Simulation summary

alpha-cristobalite SiO2 (101) surface carrying 4.9 × 10¹⁴ single silanols/cm², band of the bend of OH bonded to In and Si (one mode per cell) at the reacting site after the step O-H* + InMe3 → O-InMe2* + CH4, cell area 1.6 nm² by DFT-PBEsol (remark: such values missed their lab check in r2SCAN+rVV10; the product may have lower forms) → harmonic wavenumber 1078 cm⁻¹
Si(100)-(2×1), with one OH and one H on each dimer, and every OH on the same side of the row, band of the Si-H stretch of SiH bonded to three Si (2 modes per cell) at the reacting site after the step O-H* + MoO2Cl2 → O-MoO2Cl* + HCl, 1.2 nm² cell by r2SCAN+rVV10 (remark: the product may have lower forms) → intensity-weighted mean harmonic frequency 2172 cm⁻¹, Morse-corrected vibrational frequency 2093 cm⁻¹, harmonic freq. (deuterated, H → D) 1562 cm⁻¹